Calculated properties

1. TiO2 (titanium(IV) oxide) (I4_1/amd), anatase, tension in the [001] direction, remaining stresses allowed to relax: r2SCAN (remark: not checked against measurements; approximate; only a few wavevectors were tested) true stress at the first instability (an elastic one) 15.1 GPa, engineering tensile strain at the first instability 15.0 %
2. FeAl (iron monoaluminide) (Pm-3m), tensile loading in the [111] direction, uniaxial stress state: r2SCAN (remark: not checked against measurements; a lower, probably false magnetic state was set aside; run without spin, though a magnetic state lies lower at the highest stress; approximate; only a few wavevectors were tested) true stress at the first instability (by a soft phonon) 30.1 GPa, engineering tensile strain at the first instability 16.7 %
3. CoAl (Pm-3m), in tension along [110], other stresses relaxed: r2SCAN (remark: not checked against measurements; run without spin, though a magnetic state lies lower at the highest stress; approximate; only a few wavevectors were tested) true stress at the first instability (an elastic one) 30.2 GPa, engineering tensile strain at the first instability 11.5 %
4. NbAl3 (niobium trialuminide) (I4/mmm), D0₂₂ type, tensile loading along [100] superimposed on 2 GPa hydrostatic tension held fixed, remaining stresses relaxed, stress and strain referred to the hydrostatically stretched state: r2SCAN (remark: not checked against measurements; approximate; only a few wavevectors were tested) true stress at the first instability (by a soft phonon) 23.4 GPa, engineering tensile strain at the first instability 14.5 %
5. PtAl2 (platinum dialuminide) (Fm-3m), fluorite structure, under hydrostatic tensile loading: r2SCAN (remark: not checked against measurements; approximate; only a few wavevectors were tested) true stress at the first instability (by a soft phonon) 21.3 GPa, engineering mean linear strain at the first instability 10.3 %